DFT results

rutile GeO2, Tc-on-Ge substitution, charge -1, spin 1, about D2h symmetry, nucleus: Ge with 6 O at 1.84 to 1.92 Å, 3.46 Å from the atom with the most spin, mean of 4 alike; HSE06; ⁷³Ge NQCC (eQV_zz/h) 24.8 MHz; quadrupole asymmetry parameter 0.61; Voronoi spin population of the atom 0.005 electrons; s-projected spin magnetization within the atom's PAW sphere 0.003 electrons; integrated p spin density inside the atomic PAW sphere 0.002 electrons; Nd↑ − Nd↓ in the atom's PAW sphere 0.001 electrons